DFT results

| Crystal | Case | Theory | Remark | Result |
|---|---|---|---|---|
| sinoite (Si₂N₂O) | B-N pair (B_{Si}–N_{O}), charge +1, spin 1/2, about C1 symmetry, nucleus: Si with 1 O at 1.60 Å and 3 N at 1.70 to 1.81 Å, 2.68 Å from the atom with the most spin | HSE06 hybrid DFT | the isotropic part lacks core polarization | A_iso(²⁹Si) -47.0 MHz; anisotropic part b of the silicon-29 hyperfine interaction (where A∥ = a + 2b) -4.46 MHz |
| RuH₂(O)F₂ + SiH₄ → RuH₃(O)F + SiH₃F (gas-phase ligand exchange) | - | ωB97X-D3(BJ) | a species has a lower, rearranged form | ΔS‡ (298 K, 1 bar, singlet path, vs. separated reactants) -146.1 J/(mol K); ZPE(TS) − ΣZPE(isolated reactants) for the singlet path 8.8 kJ mol⁻¹ |
| I loss from AlI₃* to give AlI₂* and I* on the Al-terminated (110) facet of Al₃Ti already carrying 17.9 Ti adatoms per nm² | supercell area of 1.4 nm² | harmonic transition-state theory on RPBE//rev-vdW-DF2 | the surface itself rearranges; the program warned about an electronic state; the saddle is mainly another motion than the bond's breaking; may be too fast, as any rise to the separated fragments isn't counted; further bonds break past the saddle | log10 of the reaction probability per gas-surface collision at 300 °C 0.0 |
| amorphous In-Ga-Zn oxide (In:Ga:Zn = 3:2:1) | O atom (bonded to 4 In at 2.16 to 2.25 Å), defect-free, quenched sample 4 | r2SCAN meta-GGA | such values missed their lab check; a learned potential made the glass | C_Q (e²qQ/h) of ¹⁷O 3.16 MHz; quadrupolar asymmetry parameter ηQ 0.63 |
| silicon dangling bond with two O back-bonds and one Si back-bond near the SiO₂/Si(110) interface | 1.4 Å into the amorphous SiO2 from interface 1, total charge 0, reaction: Si-Cl + H2O → Si-OH + HCl | HISS | one path at one site in one model; a higher saddle may be missing; not checked against measurements | ΔETS relative to a lone neutral passivated DB and H₂O gas 1.05 eV |
| amorphous GaZnO_x (Ga/Zn = 2/1) | Zn atom (bonded to 4 O; 3.28 Å from the defect) at an O vacancy holding two H (charge +2; as one H on metal and a hydroxyl; the missing O was bonded to 2 Ga and 2 Zn; nearest metals Ga at 1.9 Å, Zn at 1.9 Å, Ga at 2.4 Å, Zn at 2.5 Å and Zn at 3.3 Å) | HSE06 on r2SCAN geometries | such values missed their lab check; a learned potential made the glass; the sign means little, as η is near 1 | ⁶⁷Zn NQCC (C_Q) -17.0 MHz |
| a 2-atom Ag cluster on α-cristobalite SiO2(101) with 2.4 OSiMe3 and 2.4 OH per nm² | lowest form found, unreacted with the surface | r2SCAN+rVV10 | this method missed its lab check; an atom lies within the surface; may include a change of the surface itself; the flat form isn't level | Eb/n relative to isolated adatoms (positive = attractive) 0.97 eV; energy required to detach a single atom from the cluster onto the bare surface as an isolated adatom 1.94 eV |
| wurtzite AlN | Ge-N pair (Ge_{Al}–Nᵢ), charge -2, Cs symmetry, atom: the defect's N, with 1 Ge, 4 Al and 3 N as neighbours | r2SCAN meta-GGA | - | on-site force constant along the stiffest axis (all other atoms fixed) 37.5 eV/Å²; self-force constant along the middle principal axis with the rest of the lattice frozen 18.4 eV/Å²; self-force constant along the softest principal axis with the rest of the lattice frozen 13.4 eV/Å² |